First-principles data

## monoclinic K3LiIrO4 in C2/c, #15
DFT (r2SCAN) results
single-crystal elastic constant C46: -8.5 GPa

## rhombohedral KPaN2 in R-3m, #166
DFT (r2SCAN) results
electron DOS effective mass: 2.9 m₀
300 K effective density of conduction-band states NC: 1.2e+20 per cm³
energy difference between the first and second conduction bands: 0.96 eV
hole effective mass mp*: 1.1 m₀
density of states effective mass of holes: 3.2 m₀
VB effective density of states at 300 K: 1.5e+20 per cm³

## tetragonal Hf4NbZn3 in P4/mmm, #123
DFT (r2SCAN) results
E_f: -0.2 eV per atom

## rhombohedral Ca2YNi9 in R-3m, #166
DFT (r2SCAN) results
E_f: -0.2 eV per atom

## rhombohedral CaBi2HfO6 in R3, #146
DFT (r2SCAN) results
E_f: -2.4 eV per atom

## LiZnGe in P-6m2
DFT (r2SCAN) results
plasma energy: 3.98 eV
RMS Fermi velocity: 8.03 ×10⁵ m/s
ρ0λ product: 25.5 ×10⁻¹⁶ Ω m²
lowest Drude plasma frequency: 2.46 eV
maximum Drude plasma frequency: 4.55 eV
resistivity–mean free path product along the best axis: 20.0 ×10⁻¹⁶ Ω m²

## hexagonal ScHTe in P-6m2, #187
DFT (r2SCAN) results
modulus of rigidity (G): 57.0 GPa
elastic modulus (E): 138 GPa
Poisson's ratio: 0.21
density: 5.75 g cm⁻³
modulus of hydrostatic compression: 80.4 GPa
universal anisotropy index (5G_V/GR + KV/KR − 6): 0.10

## Ba2Ag3ZnGa4 in P-4m2
DFT (r2SCAN) results
distance between the nearest silver and gallium atoms: 2.65 angstrom
distance between the nearest zinc and gallium atoms: 2.65 angstrom
distance between the nearest barium and silver atoms: 3.53 angstrom

## C12H17NO3S in P-1
r2SCAN+rVV10 results
B/G: 1.90
longitudinal elastic wave velocity (vl): 3.88 km/s
sound velocity vT (shear mode): 2.16 km/s
average speed of sound: 2.40 km/s
θ_Debye: 346 K
lower limit of lattice thermal conductivity: 1.1 W/(m K)

## tetragonal Sr5Tl3 in I4/mcm, #140
DFT (r2SCAN) results
single-crystal elastic constant C11: 34.9 GPa
single-crystal elastic constant C12: 18.6 GPa
single-crystal elastic constant C13: 18.4 GPa
single-crystal elastic constant C33: 26.5 GPa
single-crystal elastic constant C44: 14.5 GPa
single-crystal elastic constant C66: 20.1 GPa

## trigonal TlCrIrO6 in P312, #149
DFT (r2SCAN) results
computed VBM–CBM gap: 0.0 eV

## monoclinic Rb3CePm2Se6 in C2/m, #12
r2SCAN+rVV10 results
remark: 4f levels left out
computed Eg (direct): 0.88 eV

## monoclinic Au8Zn2Ga in C2/m, #12
DFT (r2SCAN) results
remark: metallic, and in good metals electrons carry most of the heat
B/G: 6.38
longitudinal elastic wave velocity (vl): 3.06 km/s
sound velocity vT (shear mode): 1.10 km/s
average speed of sound: 1.25 km/s
θ_Debye: 145 K
lower limit of lattice thermal conductivity: 0.44 W/(m K)

## double perovskite Y2CoMnO6
r2SCAN+U results
incompressibility: 190 GPa

## tetragonal SrIr4SnP2 in P4/mmm, #123
DFT (r2SCAN) results
distance between the nearest iridium and phosphorus atoms: 2.28 angstrom
distance between the nearest iridium and tin atoms: 2.71 angstrom
distance between the nearest strontium and phosphorus atoms: 3.31 angstrom

## rhombohedral Cs3NaU3Se8 in R-3m, #166
r2SCAN+rVV10 results
band center ε_4p − E_VBM of occupied Se states: -2.42 eV